Calculated properties

wurtzite ZnTe in P63mc, +4.5% uniaxial strain along [0001], other dimensions held / PBEsol / energy relative to the unstrained cell: 14.90 meV/atom / uniaxial stress, positive in tension: 4.076 GPa
LaIrSn3 in I4mm / HSE06 / elastic constant C33: 143.5 GPa / elastic constant C44: 19.00 GPa / Poisson's ratio (Hill average): 0.343 / longitudinal speed of sound in a polycrystal: 3.779 km/s / transverse speed of sound in a polycrystal: 1.849 km/s / elastic Debye temperature: 211.4 K
tetragonal Hg4S2SeTe in #121 / PBEsol / lowest optical phonon at the zone centre (negative if imaginary): 19.86 cm⁻¹ / mean lattice thermal conductivity at 300 K: 0.517 W/(m K) / lattice thermal conductivity along the c axis at 300 K: 0.419 W/(m K) / mean lattice thermal conductivity at 300 K with a single isotope of each element: 0.517 W/(m K)
L21 HfPd2In / HISS (remark: without LO-TO splitting) / highest zone-center phonon frequency: 156 cm⁻¹
cubic Na2OsZnC6N6 in #225 / TASK / onset of strong absorption (10 per μm): 5.392 eV / reflectance at 589 nm: 7.198 % / refractive index at 589 nm: 1.733 / extinction coefficient at 589 nm: 0.000 / refractive index at 193 nm: 1.907 / extinction coefficient at 193 nm: 1.169
hexagonal Ga2S3 in #169, ε_biax = -1% in the (11-20) plane / HSE06 / theoretical smallest direct gap: 3.005 eV [experimental value: unstrained Ga2S3 (Cc): band gap 2.8 eV]
trigonal Ni2Cu2Ge in #164, in the unit cell of Ni2Zn2Ge / HSE06 / density of states within about 0.2 eV of the Fermi level: 0.434 states/eV per atom
full-Heusler TiRu2Ge / rev-vdW-DF2 / lowest optical phonon at the zone centre (negative if imaginary): 201.7 cm⁻¹
tetragonal CsMg4PAs2 in #123 / PBEsol (remark: doubtful) / static dielectric constant: 14
rhombohedral Cs2AgBr in #160 / r2SCAN / mean electron effective mass: 0.40 electron masses
Ga4AlSb5 in I-4m2 / PBEsol (remark: doubtful: the gap is so narrow that the bands may be inverted) / hole mass (harmonic mean over directions): 0.043 m_e
trigonal In2AuSn2 in #156 / r2SCAN / density of states within about 0.2 eV of the Fermi level: 0.402 states/eV per atom / Drude plasma energy (mean over directions): 6.967 eV / Drude plasma energy (in the basal plane): 7.000 eV / Drude plasma energy (along c): 6.899 eV / resistivity times mean free path, ρλ (mean over directions): 11.40 10⁻¹⁶ Ω m² / resistivity times mean free path, ρλ (in the basal plane): 11.47 10⁻¹⁶ Ω m²
tetragonal K3H2F in #139 / MVS / hole mass (harmonic mean over directions): 1.598 m_e
orthorhombic Ta2NbAsP2 in #38, uniaxial strain ∥ [001]: -3% / HSE06 / volume: 16 Å³ per atom
hexagonal Mg3Y3IrSi2 in #189 / HSE12s / theoretical band gap: 0.0 eV
Sr2PbO4-type Cd2SnO4 / vdW-DF3-opt2 / theoretical band gap: 0.4 eV
monoclinic Zr2PbGeS6Se2 in #8 / HSE06+D3(BJ) / formation energy: -1.1 eV per atom
hexagonal NaScCdH6 in #174 / SevenNet-l3i5 (machine-learned potential) / lowest optical phonon at the zone centre (negative if imaginary): 39.84 cm⁻¹
orthorhombic LaZnGa in #46, in the unit cell of LaZnAl / PBEsol / density of states within about 0.2 eV of the Fermi level: 0.452 states/eV per atom / Drude plasma energy (mean over directions): 2.347 eV / resistivity times mean free path, ρλ (mean over directions): 35.58 10⁻¹⁶ Ω m²
orthorhombic Ga2Al2B3P7 in #44 / HSE06 / formation energy: -0.4 eV per atom
ZnIn4Sb4S in R3m / AM05 / volume: 32 Å³ per atom
tetragonal Cs2SrH4 in #139 / AFQMC / cohesive energy: 2.212 eV/atom
trigonal Sn3Pt2S8Se2 in #156 / LDA (remark: doubtful: it relaxed to a cell whose proportions differ from the given one's by over 8%) / theoretical band gap: 0.0 eV
orthorhombic B6NP5 in #25 / PBEsol / lowest optical phonon at the zone centre (negative if imaginary): 200.8 cm⁻¹